optB88-vdW//rev-vdW-DF2 run on CH2CHCH* -> CH2CHC* + H* on PtSi(011) with Si termination, in the b < a < c setting (remark: not checked against measurements) finished: ΔE_rxn (species adsorbed separately) = 1.13 eV
r²SCAN+rVV10 on rescaled rev-vdW-DF2 geometries run on Cu in place of one Mo atom in the top plane of the stepped Mo(321) surface (remark: the same calculation in rev-vdW-DF2 missed its lab check on pure metals; run without spin, though it may be magnetic) finished: substitutional formation energy E_form (Cu supplied by solid copper, Mo removed to solid molybdenum) = -0.21 eV, E_seg (vs. equivalent site 4.0 Å deep, negative when this site is preferred) = -1.38 eV
rev-vdW-DF2//r²SCAN+rVV10 run on HfCp2Cl2 adsorbed on amorphous Al2O3 with 7.2 OH per nm², molecular adsorption, coverage 0.90 nm⁻² (remark: not checked against measurements; one small patch, and a learned potential made the glass; the surface is metastable, as it has a lower form) finished: E_slab+ads − E_slab − E_ads,free = -1.20 eV
RPBE on rescaled rev-vdW-DF2 geometries run on aluminum substituting for a single silicon atom 3.1 Å beneath the nickel-terminated (100) surface of delta-Ni2Si, c > a > b cell setting (remark: the same calculation in rev-vdW-DF2 missed its lab check on pure metals; the clean slab may be magnetic) finished: substitutional formation energy E_form (Al supplied by solid aluminum, Si removed to solid silicon) = 0.19 eV
LAK run on cuprostibite (dicopper antimonide) (remark: not checked against measurements) finished: areal ballistic conductance for transport normal to the (001) plane = 0.544 ×10¹⁵ S/m², areal ballistic conductance for transport normal to the (100) plane = 0.690 ×10¹⁵ S/m², areal ballistic conductance for transport normal to the (110) plane = 0.678 ×10¹⁵ S/m², areal ballistic conductance for transport normal to the (101) plane = 0.642 ×10¹⁵ S/m², areal ballistic conductance for transport normal to the (111) plane = 0.648 ×10¹⁵ S/m², mean ballistic G/A, averaged over all planes = 0.636 ×10¹⁵ S/m²
r²SCAN+rVV10 run on non-crystalline TiO2 with 4.1 surface OH groups per square nanometer, reaction Mo(cht)(CO)3 → Mo(cht)(CO)2* + CO (Mo(cht)(CO)3 = tricarbonyl(cycloheptatriene)molybdenum), surface cell area 1.46 nm² (remark: one patch of a glass that a learned potential made) finished: transition-state Bader charge of the reacting O atom = -1.22 e, transition-state Bader charge of the reacting Mo atom = 1.44 e, transition-state Bader charge of the reacting C atom = 1.08 e
harmonic transition-state theory on RPBE//rev-vdW-DF2 run on dissociation of adsorbed CF2O into adsorbed CFO and F on Ir(211) finished: log10 of the rate constant of the forward reaction in s⁻¹ at 200 °C = 8.8, log10 of the rate constant of the forward reaction in s⁻¹ at 300 °C = 9.5, log10 of the rate constant of the forward reaction in s⁻¹ at 400 °C = 10.0, log10(k_rev/s⁻¹) at 300 °C, per site at unit coverages = -0.6, log₁₀ of the surface reaction probability per collision from the gas phase at 300 °C = -3.9
DFT-r2SCAN run on amorphous In-Ga oxide (In:Ga = 2:1), O atom (bonded to 1 In and 2 Ga at 1.83 to 2.19 Å), defect-free, quenched sample 1 (remark: such values missed their lab check; a learned potential made the glass) finished: oxygen-17 quadrupolar coupling C_Q = 6.67 MHz, EFG asymmetry parameter η = 0.19